Calculated properties

K5Ba2Sb3 (I4/mmm), (100) surface, 11.6 Å film / DFT-LDA / E_surf: 0.4 J m⁻²
Al2 As3 Ga3 Sb2 (100) surface (I-4m2), 4.2 Å film / SCAN (remark: doubtful: it includes the strain energy of another functional's geometry) / E_surf: 0.6 J m⁻²
beta-HgS (110) surface, 22.9 Å film / MACE-MPA-0+D3(BJ) (machine-learned potential) / E_surf: 0.3 J m⁻²
Zr2TaC3 (P-3m1), (10-10) surface, 8.4 Å film / PET-OMat-S (machine-learned potential) / E_surf: 3.1 J m⁻²
zinc-blende GaN (F-43m), (110) surface, 8.0 Å film / r2SCAN+SOC (remark: doubtful: it includes the strain energy of another functional's geometry) / E_surf: 2.0 J m⁻²
HfTi2N2O (I4mm), (110) surface, 6.5 Å film / DFT (PBEsol) / E_surf: 1.4 J m⁻²
AuIn2 (Fm-3m), (110) surface, 11.8 Å film / r2SCAN meta-GGA / E_surf: 0.7 J m⁻²
Ti3MoSi2C6 (C2), (100) surface, 4.8 Å film / DFT (PBEsol) / E_surf: 1.7 J m⁻²
hexagonal Pd2Si (10-10) surface, 11.1 Å film / DFT-LDA / E_surf: 1.9 J m⁻²
InAlNSb (P3m1), (11-20) surface, 5.8 Å film / CHGNet 0.3.0 (machine-learned potential) / E_surf: 0.2 J m⁻²
ruthenium nickel silicide RuNiSi4 (P4/mmm), (101)-oriented surface, 6.4 Å film / PET-OMAD-S (machine-learned potential) / E_surf: 1.3 J m⁻²
In2PSb (P3m1), (11-20) surface, 8.7 Å film / RPBE (remark: doubtful: it includes the strain energy of another functional's geometry) / E_surf: 0.2 J m⁻²
fluorite-type CoSi2 (110) surface (Fm-3m), 9.5 Å film / DFT (PBE) / E_surf: 1.7 J m⁻²
Ir (001) surface, 11.5 Å film / MACE-MPA-0 (machine-learned potential) / E_surf: 2.8 J m⁻²
Br2 Cl1 Cs1 Ge1 (010) surface (Cm), 8.0 Å film / BLYP (remark: doubtful: it includes the strain energy of another functional's geometry) / E_surf: 0.0 J m⁻²
AlGaAs2 (P-4m2), (100) surface, 10.2 Å film / DFT (PBE) / E_surf: 0.6 J m⁻²
gallium aluminum arsenide GaAl2As3 (I-4m2), (100)-oriented surface, 8.0 Å film / PET-OMat-S (machine-learned potential) / E_surf: 0.7 J m⁻²
CsCl-type LiPd (110) surface (Pm-3m), 6.2 Å film / DFT (PBE) / E_surf: 1.0 J m⁻²
orthorhombic SrSnO3 (001) surface (Pnma), 11.6 Å film / DFT (PBE) / E_surf: 1.1 J m⁻²
PtPdSi2 (Pmc21), (010) surface, 18.0 Å film / DFT (PBEsol) / E_surf: 2.2 J m⁻²
zirconium titanium oxide ZrTiO4 (P2_1/m), (010)-oriented surface, 7.2 Å film / PET-OMat-S (machine-learned potential) / E_surf: 0.6 J m⁻²
Pb2SeTe (R-3m), (11-20) surface, 6.7 Å film / DFT (PBE) (remark: doubtful: it includes the strain energy of another functional's geometry) / E_surf: 0.4 J m⁻²
Pd (Fm-3m), (110) surface, 9.6 Å film / DFT (PBE) (remark: doubtful: it includes the strain energy of another functional's geometry) / E_surf: 1.6 J m⁻² [experiment: Pd (fcc, Fm-3m): mean surface energy 2.1 J/m²]
alpha-MoSi2 (001) surface (I4/mmm), 7.8 Å film / DFT-LDA (remark: doubtful: it includes the strain energy of another functional's geometry) / E_surf: 2.7 J m⁻²
Li4SrN2 (I41/amd), (110) surface, 6.7 Å film / SCAN (remark: doubtful: it includes the strain energy of another functional's geometry) / E_surf: 1.5 J m⁻²
wurtzite MgO (10-10) surface, 14.3 Å film / SevenNet-0 (machine-learned potential) / E_surf: 1.3 J m⁻² [experiment: MgO (Fm-3m): mean surface energy 1 J/m² (298 K, in vacuum)]
bcc Fe (Im-3m), (110) surface, 17.7 Å film / MEAM (force field) / E_surf: 2.3 J m⁻² [experiment: Fe (δ, Im-3m): mean surface energy 2.22 J/m² (high temperature, near melting point)]
ruthenium palladium silicide RuPdSi2 (P2_1), (001)-oriented surface, 14.2 Å film / DFT (PBEsol) / E_surf: 2.0 J m⁻²
Ta-W-Mo compound TaWMo (P3m1), (11-20)-oriented surface, 6.8 Å film / DFT (PBEsol) (remark: doubtful: it includes the strain energy of another functional's geometry) / E_surf: 3.3 J m⁻²
Ga (Cmce), (010) surface, 7.7 Å film / PBE+rVV10L (remark: doubtful: it includes the strain energy of another functional's geometry) / E_surf: 0.9 J m⁻² [experiment: Ga (Cmce): mean surface energy 0.77 J/m² (293 K)]
PdTeSe (C2/m), (001) surface, 17.3 Å film / SevenNet-l3i5 (machine-learned potential) / E_surf: 0.2 J m⁻²
hexagonal close-packed Na (0001) surface, 6.2 Å film / SevenNet-0 (machine-learned potential) / E_surf: 0.1 J m⁻² [experiment: Na (bcc, Im-3m): mean surface energy 0.273 J/m² (polycrystal, ultrasonic measurement)]